CaCoSb2 (P4/nmm), (100) surface, 8.5 Å film; HSE; WF 4.10 eV
CuHfPd(110) surface (I4mm), 9.5 Å film; r²SCAN; WF 4.33 eV
Ag6Al(001) surface (C2/m), 12.6 Å film; GGA-PBEsol; WF 4.22 eV
MoNb2W2(110) surface (Fmm2), 9.1 Å film; HISS; WF 3.98 eV